Calculated properties

crystal	symmetry	method	calculated band gap less the depth of the self-trapped hole's level [eV]
orthorhombic CsVO3	Pbcm, No. 57	derived from HSE06, and from the study of self-trapping (r2SCAN+rVV10, with the carrier's self-interaction removed)	3.22
Cs2CaGeCl6	Fm-3m	derived from HSE06, and from the study of self-trapping (r2SCAN, with the carrier's self-interaction removed)	2.53
triclinic Rb2TeCl2F4	P-1, No. 2	derived from HSE06, and from the study of self-trapping (r2SCAN, with the carrier's self-interaction removed)	2.30